First-principles data

a collision-limit estimate on CCSD(T)//PBE0-D3(BJ) run on gas-phase reaction GeCl(NH2)3 → Ge(NH2)3 + Cl (remark: not checked against measurements) finished: log10 of the upper-bound first-order rate constant (s⁻¹) in the high-pressure limit at 200 °C = -28.8, log10 of the upper-bound first-order rate constant (s⁻¹) in the high-pressure limit at 300 °C = -20.8, log10 of the upper-bound first-order rate constant (s⁻¹) in the high-pressure limit at 400 °C = -15.2
a collision-limit estimate on r2SCAN-D4//PBE0-D3(BJ) run on gas-phase reaction Hf(NMe2)(OMe)3 → Hf(NMe2)(OMe)2 + OMe (remark: not checked against measurements) finished: log10 of the upper-bound first-order rate constant (s⁻¹) in the high-pressure limit at 200 °C = -32.1, log10 of the upper-bound first-order rate constant (s⁻¹) in the high-pressure limit at 300 °C = -23.1, log10 of the upper-bound first-order rate constant (s⁻¹) in the high-pressure limit at 400 °C = -16.9
a collision-limit estimate on r2SCAN-D4//PBE0-D3(BJ) run on gas-phase reaction P(iPr)Cl2 → PCl2 + iPr (remark: not checked against measurements) finished: log10 of the upper-bound first-order rate constant (s⁻¹) in the high-pressure limit at 200 °C = -7.1, log10 of the upper-bound first-order rate constant (s⁻¹) in the high-pressure limit at 300 °C = -2.4, log10 of the upper-bound first-order rate constant (s⁻¹) in the high-pressure limit at 400 °C = 0.8
a collision-limit estimate on r2SCAN-D4//PBE0-D3(BJ) run on gas-phase reaction NbCl5(PH3) → NbCl5 + PH3 (remark: not checked against measurements) finished: log10 of the upper-bound first-order rate constant (s⁻¹) in the high-pressure limit at 200 °C = 11.9, log10 of the upper-bound first-order rate constant (s⁻¹) in the high-pressure limit at 300 °C = 12.9
a collision-limit estimate on r2SCAN-D4//PBE0-D3(BJ) run on gas-phase reaction GeCl2(NH2)2 → GeCl2(NH2) + NH2 (remark: not checked against measurements) finished: log10 of the upper-bound first-order rate constant (s⁻¹) in the high-pressure limit at 200 °C = -17.4, log10 of the upper-bound first-order rate constant (s⁻¹) in the high-pressure limit at 300 °C = -11.2, log10 of the upper-bound first-order rate constant (s⁻¹) in the high-pressure limit at 400 °C = -6.8
a collision-limit estimate on CCSD(T)//PBE0-D3(BJ) run on gas-phase reaction GeBr4 → GeBr3 + Br (remark: not checked against measurements) finished: log10 of the upper-bound first-order rate constant (s⁻¹) in the high-pressure limit at 200 °C = -15.6, log10 of the upper-bound first-order rate constant (s⁻¹) in the high-pressure limit at 300 °C = -9.8, log10 of the upper-bound first-order rate constant (s⁻¹) in the high-pressure limit at 400 °C = -5.7
a collision-limit estimate on ωB97M-V//PBE0-D3(BJ) run on gas-phase reaction V(NCO)4 → V(NCO)3 + NCO (remark: not checked against measurements; unsure, as CCSD(T) disagrees) finished: log10 of the upper-bound first-order rate constant (s⁻¹) in the high-pressure limit at 200 °C = -14.6, log10 of the upper-bound first-order rate constant (s⁻¹) in the high-pressure limit at 300 °C = -8.9, log10 of the upper-bound first-order rate constant (s⁻¹) in the high-pressure limit at 400 °C = -4.8
a collision-limit estimate on CCSD(T)//PBE0-D3(BJ) run on gas-phase reaction InMe3(OH2) → InMe3 + H2O (remark: not checked against measurements; at the collision or kT/h limit) finished: log10 of the upper-bound first-order rate constant (s⁻¹) in the high-pressure limit at 400 °C = 13.1
a collision-limit estimate on PBE0-D3(BJ) run on the gas-phase reaction AlMe2 → AlMe + Me (remark: not checked against measurements) finished: log10 of the upper-bound first-order rate constant (s⁻¹) in the high-pressure limit at 200 °C = -5.1, log10 of the upper-bound first-order rate constant (s⁻¹) in the high-pressure limit at 300 °C = -1.2, log10 of the upper-bound first-order rate constant (s⁻¹) in the high-pressure limit at 400 °C = 1.4
a collision-limit estimate on r2SCAN-D4//PBE0-D3(BJ) run on gas-phase reaction WO2(NH2)2 → WO2(NH2) + NH2 (remark: not checked against measurements) finished: log10 of the upper-bound first-order rate constant (s⁻¹) in the high-pressure limit at 200 °C = -26.1, log10 of the upper-bound first-order rate constant (s⁻¹) in the high-pressure limit at 300 °C = -18.4, log10 of the upper-bound first-order rate constant (s⁻¹) in the high-pressure limit at 400 °C = -12.9
a collision-limit estimate on CCSD(T)//PBE0-D3(BJ) run on gas-phase reaction SbMe2F → SbMe2 + F (remark: not checked against measurements) finished: log10 of the upper-bound first-order rate constant (s⁻¹) in the high-pressure limit at 200 °C = -33.0, log10 of the upper-bound first-order rate constant (s⁻¹) in the high-pressure limit at 300 °C = -24.3, log10 of the upper-bound first-order rate constant (s⁻¹) in the high-pressure limit at 400 °C = -18.2
a collision-limit estimate on PBE0-D3(BJ) run on the gas-phase reaction SnHBr3 → SnBr3 + H (remark: not checked against measurements) finished: log10 of the upper-bound first-order rate constant (s⁻¹) in the high-pressure limit at 200 °C = -12.4, log10 of the upper-bound first-order rate constant (s⁻¹) in the high-pressure limit at 300 °C = -7.4, log10 of the upper-bound first-order rate constant (s⁻¹) in the high-pressure limit at 400 °C = -3.8
a collision-limit estimate on r2SCAN-D4//PBE0-D3(BJ) run on gas-phase reaction Ir(EtCp)(chd) → Ir(EtCp) + chd, chd: 1,3-cyclohexadiene (remark: not checked against measurements) finished: log10 of the upper-bound first-order rate constant (s⁻¹) in the high-pressure limit at 200 °C = -28.0, log10 of the upper-bound first-order rate constant (s⁻¹) in the high-pressure limit at 300 °C = -19.3, log10 of the upper-bound first-order rate constant (s⁻¹) in the high-pressure limit at 400 °C = -13.2
a collision-limit estimate on CCSD(T)//PBE0-D3(BJ) run on gas-phase reaction AlCl3(py) → AlCl3 + pyridine, py: pyridine (remark: not checked against measurements) finished: log10 of the upper-bound first-order rate constant (s⁻¹) in the high-pressure limit at 200 °C = -0.7, log10 of the upper-bound first-order rate constant (s⁻¹) in the high-pressure limit at 300 °C = 2.6, log10 of the upper-bound first-order rate constant (s⁻¹) in the high-pressure limit at 400 °C = 4.9
a collision-limit estimate on CCSD(T)//PBE0-D3(BJ) run on gas-phase reaction SH → S + H (remark: not checked against measurements) finished: log10 of the upper-bound first-order rate constant (s⁻¹) in the high-pressure limit at 200 °C = -23.3, log10 of the upper-bound first-order rate constant (s⁻¹) in the high-pressure limit at 300 °C = -16.6, log10 of the upper-bound first-order rate constant (s⁻¹) in the high-pressure limit at 400 °C = -11.8
a collision-limit estimate on ωB97M(2)//PBE0-D3(BJ) run on the gas-phase reaction ZnI → Zn + I (remark: not checked against measurements) finished: log10 of the upper-bound first-order rate constant (s⁻¹) in the high-pressure limit at 200 °C = 2.1, log10 of the upper-bound first-order rate constant (s⁻¹) in the high-pressure limit at 300 °C = 4.2, log10 of the upper-bound first-order rate constant (s⁻¹) in the high-pressure limit at 400 °C = 5.6